Crystal & System & Theory & Remark & ΔE$_r$ (each adsorbed species calculated separately) [eV] \\
\hline
decomposition of adsorbed cyclo[C(CH$_3$)CH(SiI$_2$)CHCHCH] into the adsorbates cyclo[C(CH$_3$)CH(SiI)CHCHCH] and I on ScSi(010) terminated by Sc and Si (unit cell with c < a < b) & - & rev-vdW-DF2 & not checked against measurements; an adsorbate has partly split & -0.10 \\
Al(acac)(CH$_3$)* → Al(CH$_3$)* + acac* on Rh(100) & acac: acetylacetonate & r2SCAN+rVV10//rev-vdW-DF2 & this method puts whole depositions too far uphill & 0.62 \\